an O vacancy near the interface of Al2O3 on As-terminated In0.5Ga0.5As(001), 3.6 Å into the amorphous Al2O3 from interface 2, the lower As-terminated (001) face of In0.5Ga0.5As against Al2O3, at a site bonded to 3 Al; r2SCAN (remark: one site in one model; a metastable level in HSE06; includes a wider rearrangement of the stack; not converged with the cell's size; the same calculation in HSE06 missed its lab check); transition level above valence band of In0.5Ga0.5As (+1/0) 0.07 eV
an As vacancy with added H near the interface of pseudomorphic In0.5Ga0.5As on InP(001), 0.8 Å into the In0.5Ga0.5As from interface 1; HSE06 (remark: one site in one model; a metastable level; its depth differs with its charge; this method missed its lab check); transition level above valence band of In0.5Ga0.5As (+2/+1) 0.48 eV